Within DFT-r2SCAN, V2Pt3 (Immm) is found to have a N(E) within ~0.2 eV of EF of 0.793 states/eV per atom.